TiTaSi in P31m, neutral Ti-on-Ta antisite, 27-atom cell by DFT-PBEsol -> near-Fermi-level density of states (DOS, window half-width ≈ 0.4 eV) 0.758 states/eV per atom
wolframite-type NiMoO4 in P2/c, La substituting for Mo, 1 in 4 by DFT (LDA) (remark: not the ground state) -> computed ε(lowest unoccupied) − ε(highest occupied) 0.000 eV
CsLiFeS2 in Cmme, P substituting for S, 1 in 12 by hybrid DFT (HSE06) -> cell spin magnetic moment 23 μB, largest on-site spin moment 3.523 μB
YHfP2, (11-20) slab, approximately 8 Å thick, indexed in the ordered unit cell, with Lu on the outermost Y sites by TASK -> near-Fermi-level density of states (DOS, window half-width ≈ 0.2 eV) 0.331 states/eV per atom
tetragonal Ca2YCu2 in P4/mbm by DFT (r2SCAN) -> near-Fermi-level density of states (DOS, window half-width ≈ 0.4 eV) 0.686 states/eV per atom
MnNi3Ga2 in P-3m1, (10-10) surface, 3.5 Å film by hybrid DFT (HSE06) -> work function 4.3 eV
Cs2TlSb in Imm2, Te substituting for Sb, 1 in 9 by DFT (r2SCAN) -> length of lattice vector a 4.664 Å, length of lattice vector b 6.370 Å, c 12.26 Å, ⟨d⟩ from the doped site to its 2 NNs 3.146 Å, change in cell volume per atom -0.789 %
rhombohedral Hf2GaC in R-3m, v_Hf (q = 0), cell size N_atoms = 28 by hybrid DFT (HSE06) -> near-Fermi-level density of states (DOS, window half-width ≈ 0.4 eV) 0.325 states/eV per atom
monoclinic TiTa5 in P2_1/m, Mo_Ti, 1/4 substitution by DFT-PBEsol -> near-Fermi-level density of states (DOS, window half-width ≈ 0.4 eV) 1.350 states/eV per atom
tetragonal NbPd9Ag2 in P4/mmm, Cd_Ag, 1/4 substitution by DFT-PBEsol -> substitutional energy -0.9 eV
rhombohedral Fe3Ni5 in R3m, Al_Ni (site 1 of 5), 20% Al doping by DFT (r2SCAN) -> near-Fermi-level density of states (DOS, window half-width ≈ 0.4 eV) 0.886 states/eV per atom, spin polarization near the Fermi level -63.94 %, cell spin magnetic moment 10.38 μB, largest on-site spin moment 2.782 μB
orthorhombic In2Ga2As3Sb in Pmm2, Sb_Ga (q = 0) (next to 2 As and 2 Sb), 32 atoms per supercell, pure elements as reference by SCAN+rVV10 (remark: doubtful: it includes the strain energy of another functional's geometry) -> E_f 1.6 eV
tetragonal Ru2Co3Al5(110) slab in P4/mmm, 8.2 Å slab by r2SCAN+rVV10 -> surface energy σ 2.7 J/m2
TaMoCo4 in C2/m, neutral Co-on-Mo antisite, 36-atom cell by r2SCAN+rVV10 -> near-Fermi-level density of states (DOS, window half-width ≈ 0.4 eV) 1.090 states/eV per atom, spin polarization near the Fermi level -20.58 %, cell spin magnetic moment 46.56 μB, largest on-site spin moment 1.886 μB
LaPtInGa2 in P4/nmm by r2SCAN+D3(BJ) -> near-Fermi-level density of states (DOS, window half-width ≈ 0.2 eV) 0.402 states/eV per atom
La2TaN3O in Immm by MACE-MPA-0 (machine-learned potential) -> formation energy from the elements -1.9 eV/atom
BaHfP2 in R-3m, (11-20) surface, 3.9 Å film by DFT (r2SCAN) -> E_vac − E_CBM 2.6 eV
Ti2NbC, (100) slab, approximately 10 Å thick, indexed in the ordered unit cell, with Al on the outermost Ti sites by DFT (r2SCAN) -> work function 4.3 eV
TlSnCl3 in R3c, neutral Tl vacancy, 30-atom cell by hybrid DFT (HSE06) -> computed largest spacing between adjacent energy levels near the Fermi level 1.792 eV, computed ε(lowest unoccupied) − ε(highest occupied) 0.000 eV
LaRhPdSbAs, (100) film, about 9 Å thick (on the ordered crystal's own axes), with Cu for the outermost Rh by HSE03 -> near-Fermi-level density of states (DOS, window half-width ≈ 0.2 eV) 0.329 states/eV per atom
hexagonal LuSeH in P-6m2 by PET-OMAD-S (machine-learned potential) -> elastic tensor component C44 54.77 GPa, Poisson's ratio (Voigt–Reuss–Hill average) 0.272, speed of sound (longitudinal, polycrystalline) 4.088 km s⁻¹, shear sound speed (polycrystalline) 2.288 km s⁻¹, θD^el 307.3 K
rhombohedral MnFe5Ni in R3m by MACE-MPA-0 (machine-learned potential) -> formation energy from the elements 0.1 eV/atom
tetragonal Ag2InBSe4 in I-4 by r2SCAN+D3(BJ)-ATM -> computed largest spacing between adjacent energy levels near the Fermi level 0.948 eV, computed ε(lowest unoccupied) − ε(highest occupied) 0.948 eV
PtNiO2, (11-20) film, about 7 Å thick (on the ordered crystal's own axes), with Cr for the outermost Ni by hybrid DFT (HSE06) -> computed band gap 0.0 eV
orthorhombic Ca5MgGa2 in Fmmm, v_Mg (q = 0), cell size N_atoms = 32 by DFT (LDA) -> near-Fermi-level density of states (DOS, window half-width ≈ 0.4 eV) 0.933 states/eV per atom
monoclinic CaHOAt in C2/m by DFT-PBEsol (remark: without LO-TO splitting) -> highest Γ-point phonon frequency 3567 cm-1
orthorhombic Ti5Pt5Ge2Si3 in Imm2, v_Ti (q = 0) (site 1 of 3), 30 atoms per supercell, pure elements as reference by OFR2 (remark: doubtful: it includes the strain energy of another functional's geometry) -> E_f 4.6 eV
tetragonal TaIrCo6 in P4/mmm by PBEsol+DMFT -> max. long-lived d moment (PM state) 0.515 μB, largest unscreened (instantaneous) d-shell local moment 1.562 μB
trigonal TaTi2SiC4 in P3m1, B_C (next to 3 Si and 1 Ta), 1/16 substitution by vdW-DF-cx -> near-Fermi-level density of states (DOS, window half-width ≈ 0.4 eV) 0.246 states/eV per atom
Hf8CN7 in P2/m, neutral N vacancy (site 3 of 5), 32-atom cell by DFT-PBEsol -> near-Fermi-level density of states (DOS, window half-width ≈ 0.4 eV) 0.259 states/eV per atom
blue gold (AuIn2), Si_Au, 1/8 substitution by DFT (r2SCAN) -> near-Fermi-level density of states (DOS, window half-width ≈ 0.4 eV) 0.330 states/eV per atom
tetragonal SrPdCuGe2(100) slab in I-4m2, 4.3 Å slab by hybrid DFT (HSE06) -> near-Fermi-level density of states (DOS, window half-width ≈ 0.2 eV) 0.362 states/eV per atom